Within GGA-PBEsol, Al3 Au1 Ta2 in P63/mmc is found to have a magnetic moment of 0.00 μB per atom.

Within rev-vdW-DF2, Ac1 I1 Ir1 in P4/nmm is found to have a magnetic moment of 0.00 μB per atom.